DFT results

Within r²SCAN+SOC, a Pb atom occupying an In lattice site in Ba₄ZnIn₂ in #139 (on 1 of 8 sublattice sites) is found to have an electronic density of states near the Fermi level (within about 0.4 eV) of 0.860 states/eV per atom.
Pd₅Au₄Ag₂(100) in #2 (4.8 Å thin film) was studied in HSE06 (remark: doubtful), where its electronic density of states near the Fermi level (within about 0.2 eV) equals 0.441 states/eV per atom.
In substituting for Sn (site 3 of 4) in TaSn4S7Se3 in P3m1 (1 in 12) was studied in HSE06+D3(BJ), where its electronic density of states near the Fermi level (within about 0.4 eV) equals 0.159 states/eV per atom.
Within r²SCAN+rVV10, CaLa₂Ni₂(100) in #65 (4.1 Å thin film) is found to have an electronic density of states near the Fermi level (within about 0.2 eV) of 0.743 states/eV per atom.
Within SCAN+rVV10, In₃GaV₄O₁₆ in #5 is found to have a direction-averaged hole mass mh (harmonic mean) of 1.342 mₑ.
Within r²SCAN, a neutral Rh-on-Al antisite defect (site 8 of 8) in IrRh₂Al₈ in #1 (33-atom simulation cell) is found to have an electronic density of states near the Fermi level (within about 0.4 eV) of 0.333 states/eV per atom.
Within vdW-DF-cx, Pb₈Se₃S₃Te₂ in #22 (remark: doubtful: it includes the strain energy of another functional's geometry) is found to have an E_mix (ref. Pb₄Se₃Te and Pb₄S₃Te, both Fmmm) of 14.02 meV atom⁻¹.
An Al atom occupying an In lattice site (site 2 of 5) in In₅GaP₄Sb₂ in #8 (on 1 of 15 sublattice sites) was studied in HSE06 (remark: doubtful: it includes the strain energy of another functional's geometry), where its substitution energy E_sub equals -0.6 eV.
Within PET-OMat-S (machine-learned potential), In2Ga3As3Sb2 in Cm is found to have a volume of 28 Å³ per atom.
Within revTPSS, a neutral In-on-Ga antisite (site 1 of 2) in InGa2AlAs4 in Pm (32-atom cell, from the pure elements) (remark: doubtful: it includes the strain energy of another functional's geometry) is found to have a formation energy E_f of 0.3 eV.
The (10-10) surface of BaPt2In in P63/mmc (4.0 Å film) was studied in HSE06, where its work function Φ equals 2.5 eV.
Within PET-MAD-S 1.6+D3(BJ) (machine-learned potential), In₂Al₂SSe₃ in #6 is found to have a Voigt–Reuss–Hill shear modulus of 17.66 GPa, a Young's modulus (Voigt–Reuss–Hill average) of 44.22 GPa, a highest Γ-point phonon frequency of the simulation cell of 386.4 cm⁻¹ and a Poisson's ratio (Hill) of 0.252.
Sn₄Se₃STe₄ in #8 was studied in r²SCAN+rVV10, where its calculated band-gap energy equals 0.0 eV.
Within HSE06, a Sb atom occupying a P lattice site (site 3 of 3) in Al₇P₃As₄ in #8 (doped with 11.1% antimony) is found to have an a of 13.18 angstrom, a cell parameter along the b axis of 3.973 angstrom, a lattice constant c of 11.92 angstrom, an average distance from the impurity site to the 4 nearest atoms of 2.599 angstrom and a relative change in volume per atom of 1.754 %.
Within LDA, Hf2S3Se in P-3m1 is found to have a calculated band-gap energy of 0.6 eV.
Within HSE06, a S atom occupying an O lattice site (next to 1 Ge and 2 Ti) in HfTiGe₂O₈ in #47 (doped with 3.12% sulfur) is found to have a calculated maximum bandgap in the neighbourhood of the Fermi energy of 2.095 eV and a calculated gap between the highest occupied and lowest unoccupied levels of 2.095 eV.